Simulation summary

formula; case; theory; remark; result
pristine (0001) facet of α-phase Al2O3; "Cl atom (bonded to Nb, and to Al of the surface; one of 3 alike) of intact adsorbed NbCl5, θ = 0.73 nm⁻²"; PBEsol ΔSCF on r²SCAN+rVV10 geometries; "not checked against measurements; at best metastable, as a reacted form is lower"; core-level Cl 2p3/2 binding-energy shift relative to Cl bonded to Nb in gaseous NbCl5, a mean over 5 such atoms -1.20 eV
bare β-Si3N4(0001); "Cl atom (in Cl4Si2; bonded to Si) of reacted Si2Cl6 (split into Cl4Si2 (on N and Si) and 2 × Cl (on Si)), coverage 0.67 per nm²"; HSE06 ΔSCF on r²SCAN+rVV10 geometries; "not checked against measurements; the surface is metastable, as it has a lower form; other products may be lower"; Cl 2p3/2 XPS chemical shift referenced to the Cl atom bonded to Si in the free Si2Cl6 molecule -0.83 eV
bare (111)-oriented iridium surface; "Cl atom (in Cl3Mo; bonded to Mo, and to Ir of the surface; one of 2 alike) of the adsorbed product of the step MoCl4* → MoCl3* + Cl* (earlier: MoCl5 dissociates at its bond to Cl), θ = 0.98 nm⁻²"; r²SCAN ΔSCF on r²SCAN+rVV10 geometries; "not checked against measurements; the product may have lower forms"; "ΔBE(Cl 2p3/2) vs. Cl bonded to H in HCl(g) (adsorbate-free surface work function Φ added) -3.45 eV; Cl 2p3/2 BE shift, initial-state part (adsorbate-free surface WF added, reference: Cl bonded to H in gas-phase HCl) 1.02 eV; Cl 2p3/2 BE shift due to final-state effects, referenced to Cl bound to H in HCl vapor (WF of the adsorbate-free surface added to the BE) -4.47 eV"
(OH + H)/Si(100)-(2×1) (one pair per dimer, all OH on one side of the row); "Cl atom (bonded to Al; one of 2 alike) of intact adsorbed AlMeCl2, θ = 0.85 nm⁻²"; r²SCAN ΔSCF on r²SCAN+rVV10 geometries; "not checked against measurements; the surface is metastable, as it has a lower form"; "core-level Cl 2p3/2 binding-energy shift (relative to Cl bonded to Al in gaseous AlMeCl2) -2.62 eV; initial-state part of the Cl 2p3/2 shift (relative to Cl bonded to Al in gaseous AlMeCl2) -1.00 eV; final-state (screening) part of the Cl 2p3/2 shift (relative to Cl bonded to Al in gaseous AlMeCl2) -1.62 eV"
bare NiSi (010) substrate (Pnma axes, b < a, c); "Cl atom (in Cl3Nb; bonded to Nb, and to Si of the surface; Cl-Nb 2.54 Å, Cl-surface Si 2.28 Å) of reacted NbCl5 (split into Cl3Nb (on Ni and Si), Cl (on Si) and Cl (on Ni and Si)), θ = 0.89 nm⁻²"; PBEsol ΔSCF on r²SCAN+rVV10 geometries; "not checked against measurements; the thin slab distorts; the surface is metastable, as it has a lower form; other products may be lower"; ΔE_B(Cl 2p3/2) + Φ(adsorbate-free surface), relative to the average over 5 Cl bonded to Nb in gaseous NbCl5 -2.18 eV
(-111) face of monoclinic-phase HfO2 hydroxylated to 2.3 terminal and 2.3 bridging OH nm⁻² with 2.3 coadsorbed H2O nm⁻²; "Cl atom (bonded to Hf of the surface; accepting 3 H bonds from O) of reacted HCl (split into Cl (on Hf) and H (on O)), θ = 0.76 nm⁻²"; PBEsol ΔSCF on r²SCAN+rVV10 geometries; "not checked against measurements; other products may be lower"; Cl 2p3/2 XPS chemical shift referenced to the Cl atom bonded to H in the free HCl molecule -3.96 eV
bare AlN(10-10); Cl atom (bonded to Si, and to Al of the surface) of intact adsorbed SiHCl3, coverage 1.08 per nm²; HSE06 ΔSCF on r²SCAN+rVV10 geometries; "not checked against measurements; partly dissociated, with a bond stretched by over 18%; at best metastable, as a reacted form is lower"; Cl 2p3/2 XPS chemical shift referenced to the Cl atom bonded to Si in the free SiHCl3 molecule -2.40 eV
hydroxylated wurtzite ZnO(0001) (5.6 bridging OH/nm²); Cl atom (bonded to Si, and to Zn of the surface) of intact adsorbed SiH2Cl2, θ = 0.92 nm⁻²; r²SCAN ΔSCF on r²SCAN+rVV10 geometries; "not checked against measurements; the slab has an unscreened polarization field; at best metastable, as a reacted form is lower; a bond of the surface opens"; "Cl 2p3/2 XPS chemical shift referenced to the Cl atom bonded to Si in the free SiH2Cl2 molecule -3.35 eV; ΔBE_initial(Cl 2p3/2) vs. Cl bonded to Si in SiH2Cl2(g) -1.60 eV; Cl 2p3/2 core-level shift minus its initial-state part, relative to Cl bonded to Si in gas-phase SiH2Cl2 -1.75 eV"